Simulation summary

Crystal; Space group; System; Method; Remark; Result
WFe3Si2; P4/mmm, no. 123; +0.75% uniaxial strain along [100]; hybrid DFT (HSE06); -; lowest zone-center optical phonon frequency (negative if imaginary) 130.4 cm-1
RbHS; P21/m; on the lattice of KHS; DFT (PBEsol); -; computed bandgap energy 3.31 eV
α-arsenic(III) selenide; -; +2.25% biaxial strain in the (010) plane, other dimensions held; rVV10; -; "strain energy E_s 5.915 meV/atom; average in-plane stress (σ_xx + σ_yy)/2 (tensile > 0) 1.486 GPa"
cubic sodium antimonide; -; +1% uniaxial strain along [001], other dimensions held; DFT (PBEsol); without LO-TO splitting; highest-frequency Γ mode without LO–TO splitting 164 cm-1
Ti5Sn; Cmmm, no. 65; -; DFT (PBEsol); -; atomic volume 17.2 Å³/atom
CdAgPO4; I-4, no. 82; -; DFT (r2SCAN); -; static dielectric constant 7.4
Au2SnSb; R3m, no. 160; -; DFT (PBEsol); -; "electronic density of states near the Fermi level (within about 0.2 eV) 0.447 states/eV per atom; Fermi-surface average of v_F 9.695 10⁵ m/s; modulus of rigidity (Hill average) 14.21 GPa; E_Hill 40.46 GPa; elastic stiffness constant C11 99.03 GPa; elastic stiffness constant C12 80.00 GPa"
TaFeAuAl; F-43m, no. 216; -; DFT-LDA; not the ground state; "electronic density of states near the Fermi level (within about 0.2 eV) 0.710 states/eV per atom; Fermi-surface average of v_F 3.514 10⁵ m/s; spin polarization P close to the Fermi level -25.39 %; maximum spin magnetic moment on a single atom 1.273 μB"